| Crystal | System | Method | Remark | Bond dissociation energy at 0 K [eV] |
|---|---|---|---|---|
| gas-phase dissociation HfCp2(NH2)2 → HfCp(NH2)2 + Cp | - | r2SCAN-D4//ωB97X-D3(BJ) | not checked against measurements | 3.74 |
| reaction MgI2(g) → MgI(g) + I(g) | - | B2GP-PLYP-D3(BJ)//ωB97X-D3(BJ) | not checked against measurements | 3.33 |
| the gas-phase dissociation Mo(O)EtCl → MoOCl + C2H5 | - | PBE0-D3(BJ)//ωB97X-D3(BJ) | not checked against measurements; a ground state's spin is unsure | 2.49 |
| gas-phase dissociation SnH2(OMe2) → SnH(OMe2) + H | - | B2GP-PLYP-D3(BJ)//ωB97X-D3(BJ) | not checked against measurements | 2.66 |
| reaction TaHF(g) → TaH(g) + F(g) | - | CCSD(T)//ωB97X-D3(BJ) | not checked against measurements; includes a large, rough spin-orbit shift; a ground state's spin is unsure | 6.29 |
| the gas-phase dissociation Ni(CO)3(NH3) → Ni(CO)3 + NH3 | - | r2SCAN-D4//ωB97X-D3(BJ) | not checked against measurements | 0.79 |
| the gas-phase dissociation SeO2Br → SeO2 + Br | - | r2SCAN-D4//ωB97X-D3(BJ) | not checked against measurements | 0.55 |
| bond scission in a free CHF2CHF molecule to form CHF2 and CHF | parent molecule: 1,2,2-trifluoroethyl radical | CCSD(T)//ωB97X-D3(BJ) | not checked against measurements | 3.69 |
| gas-phase dissociation GeF4(py) → GeF4 + pyridine | py: pyridine | r2SCAN-D4//ωB97X-D3(BJ) | not checked against measurements | 0.88 |
| the gas-phase dissociation CH2BrI → CH2I + Br | - | ωB97M-V//ωB97X-D3(BJ) | not checked against measurements | 2.69 |
| gas-phase dissociation Ta(NMe2) → Ta + NMe2 | - | ωB97M-V//ωB97X-D3(BJ) | not checked against measurements; an atom's spin-orbit lowering may be too small | 3.41 |
| gas-phase dissociation Y(vinyl)Cl2 → Y(vinyl)Cl + Cl | - | r2SCAN-D4//ωB97X-D3(BJ) | not checked against measurements | 5.38 |
| the gas-phase dissociation SiH2Cl2 → SiHCl2 + H | - | B2GP-PLYP-D3(BJ)//ωB97X-D3(BJ) | not checked against measurements | 3.80 |
| gas-phase dissociation GaMe2(iPr) → GaMe(iPr) + CH3 | - | B2GP-PLYP-D3(BJ)//ωB97X-D3(BJ) | not checked against measurements | 3.15 |
| reaction YCl2(NCO)(g) → YCl(NCO)(g) + Cl(g) | - | r2SCAN-D4//ωB97X-D3(BJ) | not checked against measurements | 5.31 |
| gas-phase diatomic HfH dissociating to Hf + H | - | B2GP-PLYP-D3(BJ)//ωB97X-D3(BJ) | not checked against measurements; an atom's spin-orbit lowering may be too small | 2.65 |
| the gas-phase dissociation TaEt → Ta + C2H5 | - | r2SCAN-D4//ωB97X-D3(BJ) | not checked against measurements; an atom's spin-orbit lowering may be too small | 2.31 |
| reaction SiHFI(g) → SiHI(g) + F(g) | - | ωB97M-V//ωB97X-D3(BJ) | not checked against measurements | 4.93 |
| gas-phase dissociation Ir(thd)(CO) → Ir(CO) + thd | thd: 2,2,6,6-tetramethyl-3,5-heptanedionato | B2GP-PLYP-D3(BJ)//ωB97X-D3(BJ) | not checked against measurements | 3.85 |
| the gas-phase dissociation HfOBr2 → HfBr2 + O | - | B2GP-PLYP-D3(BJ)//ωB97X-D3(BJ) | not checked against measurements | 7.43 |
| gas-phase dissociation ZnH(vinyl) → ZnH + C2H3 | - | r2SCAN-D4//ωB97X-D3(BJ) | not checked against measurements | 3.21 |
| the gas-phase dissociation FeI3 → FeI2 + I | - | CCSD(T)//ωB97X-D3(BJ) | not checked against measurements; some of this molecule's thresholds have a large triples correction | 1.34 |
| gas-phase dissociation Zn(CH2Ph)Cl → Zn(CH2Ph) + Cl | - | ωB97M-V//ωB97X-D3(BJ) | not checked against measurements | 4.58 |
| the gas-phase dissociation GaCl3(AsH3) → GaCl2(AsH3) + Cl | - | PBE0-D3(BJ)//ωB97X-D3(BJ) | not checked against measurements | 4.24 |
| reaction BF2I(g) → BF2(g) + I(g) | - | PBE0-D3(BJ)//ωB97X-D3(BJ) | not checked against measurements | 3.50 |
| P + SH dissociation channel of the isolated P(SH) molecule | - | CCSD(T)//ωB97X-D3(BJ) | not checked against measurements; a ground state's spin is unsure | 2.59 |
| the gas-phase dissociation FeH(CO) → Fe(CO) + H | - | r2SCAN-D4//ωB97X-D3(BJ) | not checked against measurements; a ground state's spin is unsure | 3.11 |
| reaction AlClBr(g) → AlCl(g) + Br(g) | - | PBE0-D3(BJ)//ωB97X-D3(BJ) | not checked against measurements | 2.47 |
| reaction N2O(g) → N2(g) + O(g) | parent molecule: nitrous oxide | ωB97M-V//ωB97X-D3(BJ) | not checked against measurements | 1.63 |
| the gas-phase dissociation CF3C≡CH → CF3 + C2H | parent molecule: 3,3,3-trifluoropropyne | CCSD(T)//ωB97X-D3(BJ) | not checked against measurements | 5.35 |
| gas-phase dissociation GeMe3(OPh) → GeMe2(OPh) + CH3 | - | ωB97M-V//ωB97X-D3(BJ) | not checked against measurements | 3.42 |
| gas-phase dissociation Si(OMe)3(O2CH) → Si(OMe)2(O2CH) + OCH3 | - | ωB97M-V//ωB97X-D3(BJ) | not checked against measurements | 4.98 |